First-principles data

| compound | space group | system | method | remark | result |
|---|---|---|---|---|---|
| Nb-Al compound NbAl3 | No. 139 | vacancy-mediated Co diffusion, on Al's site, paired with a vacancy of Al | DFT-r2SCAN | - | Bader charge of Co (in the lowest state) -0.86 e; magnetic moment of Co (in the lowest state) 1.75 μB; relaxation volume (in the lowest state) -4.5 Å³; shortest Co-Al distance (in the lowest state) 2.67 Å; shortest Co-Nb distance (in the lowest state) 2.85 Å |
| bare CoSi2(111), ending in a Si-Co-Si trilayer | - | surface Co atom (bonded to 7 Si, and to P of the adsorbate; 0.2 Å below the adsorbate-free surface's top heavy atom) beside intact adsorbed PCl3, coverage 0.91 per nm² | r²SCAN on r²SCAN+rVV10 geometries | at best metastable, as a reacted form is lower | Bader charge of Co (ground state) -0.74 e; Bader charge of Co (with the core hole, counting its charge) -0.53 e |
| an extra Co atom in amorphous SnO2 | - | charge +2, mean over cells | DFT-r2SCAN | a learned potential made the glass | Bader charge of Co (at the transition state of migration) 1.25 e; net spin moment (at the transition state of migration) 3 μB; distance from Co to its nearest atom (at the transition state of migration) 1.81 Å; strain energy of the glass (at the transition state of migration) 2.98 eV |